Calculations on orthorhombic Ba2Ga3Ge (Fmmm) with r2SCAN yield a net magnetization of 0.00 Bohr magnetons per atom.
With r2SCAN+rVV10, we obtain for CuAu(101) in contact with Sc2O3(110) (remark: this method failed a lab check: a work of adhesion's change between two substrates) a W_sep of 1.10 J/m², an effective work of adhesion min(W_sep, 2γ_metal) of 1.10 J/m² and a contact angle of 102 °.
With r2SCAN+rVV10, we obtain for Fd-3m Pd13Te3(111) on P63/mmc Zn(0001) a W_sep of 2.81 J/m², a shortest distance across the interface of 2.44 angstrom and a contact potential difference Φ(Pd13Te3) − Φ(Zn) of 0.449 eV.
With r2SCAN+rVV10 with HSE06 band edges, we obtain for F-43m GaAs(110) on Pnma SrSnO3(001) a valence band offset of GaAs with respect to SrSnO3 of 3.61 eV and a conduction band offset of GaAs with respect to SrSnO3 of 1.35 eV.
Calculations on Fm-3m Au(110) on R-3m TlBiS2(10-14) with r2SCAN+rVV10 yield a shortest distance across the interface of 2.44 angstrom and an interface dipole barrier of 1.31 eV.
Calculations on NaI(110)/BaTiSi3O9(0001) with r2SCAN+rVV10 yield a W_sep of 0.677 J/m², a shortest distance across the interface of 2.17 angstrom and an interface dipole barrier of -0.319 eV.
With r2SCAN+rVV10, we obtain for NiSi2(111)/BP(111)B, fit 2 a shortest distance across the interface of 1.87 angstrom and an interface dipole barrier of -0.441 eV.
Calculations on Im-3m V(110) on I4/mcm Ta2B(211), fit 3 with r2SCAN+rVV10 yield a W_sep of 5.81 J/m², a shortest distance across the interface of 2.30 angstrom and a contact potential difference Φ(V) − Φ(Ta2B) of 0.536 eV.
With r2SCAN+rVV10, we obtain for P63mc BeO(10-10) on P42/mnm GeO2(101) a W_sep of 1.92 J/m², a shortest distance across the interface of 1.59 angstrom and an interface dipole barrier of -0.505 eV.
Calculations on P21/m Bi2In4S9(001) on F-43m TbNiSb(110) with r2SCAN+rVV10 with HSE06 band edges (remark: 4f levels left out) yield a valence band offset of Bi2In4S9 with respect to TbNiSb of -1.49 eV and a conduction band offset of Bi2In4S9 with respect to TbNiSb of 0.372 eV.
With r2SCAN+rVV10, we obtain for Au(111)/Ca3VN3(010) (remark: this method failed a lab check: work of separation) a W_sep of 1.24 J/m².
Calculations on cubic Ga8BiAs7 (F-43m) with r2SCAN yield an elastic shear modulus of 43 GPa and a Young's modulus of 107 GPa.
With r2SCAN+rVV10 with HSE06 band edges, we obtain for a cubic GeTe(100)/SrS(100) junction a valence band offset of GeTe with respect to SrS of 2.03 eV and a conduction band offset of GeTe with respect to SrS of -1.10 eV.
With r2SCAN, we obtain for orthorhombic ZnBe2S3 (Fdd2) a compression modulus of 90 GPa.
With r2SCAN+rVV10, we obtain for Ta(100)/CaSO4(010) (remark: this method failed a lab check: work of separation) a W_sep of 0.502 J/m².
With r2SCAN+rVV10, we obtain for CdBr2 on Mo0.75W0.25Te2 an E_bind of 12.5 meV/Å², an interlayer separation of 3.72 angstrom and an interfacial dipole step ΔV of -0.0417 eV.